Formula, Case, Functional, Remark, Result
gaseous GeMeBr2, name: dibromo(methyl)germanium, binary-encounter-Bethe (BEB) theory on G0W0 levels//ωB97X-D3(BJ), not checked against measurements, electron energy at the peak of the ionization cross section 60 eV
wurtzite Ga₀.₆₇Sc₀.₃₃N(0001) film sandwiched between two Ta(110) electrodes under short-circuit boundary conditions, "thickness 8 cation planes, ordered alloy, minority cation in zigzag chains, electrode bcc Ta strained to match the film, single polar domain", RPBE on r²SCAN+rVV10 geometries, "the same calculation in r2SCAN+rVV10 missed its lab check; the electrode is strained by up to 6.4%; an interface reacted; rough, as the potential in the film isn't linear; includes any change in the interface's bonding", change in the electron barrier on polarization switching (pointing away from the electrode minus toward it) 0.12 eV
the reaction OH* → H* + O* on Si-terminated IrSi(011) (axes b < a < c) precovered with 15.3 Si per nm², 1.57 nm² cell, optB88-vdW//rev-vdW-DF2, not checked against measurements; the surface itself rearranges; the layer is metastable, reaction energy (each species adsorbed separately) -1.06 eV
"gallium zinc oxide (amorphous, 5 Ga per 1 Zn)", "O atom (of a hydroxyl; neighbours Ga at 1.90 Å (which has 4 O), Ga at 2.04 Å (5 O); H at 0.982 Å; 0.98 Å from the defect) at interstitial H (charge +1; as a hydroxyl; nearest metals Ga at 2.3 Å, Ga at 2.4 Å, Ga at 2.6 Å, Zn at 2.6 Å and Ga at 3.1 Å), broadened by 1 eV, energy scale aligned to the experimental peak of ZnO", r²SCAN with a full core hole, such values missed their lab check; a learned potential made the glass, onset of the O K-edge absorption (where the cross-section reaches 0.25 Mb) 534.17 eV; centroid of the O K-edge absorption (over 528 to 548 eV) 539.63 eV; peak energy of the O K-edge absorption (1st of 2 peaks) 536.8 eV; peak energy of the O K-edge absorption (2nd of 2 peaks) 545.8 eV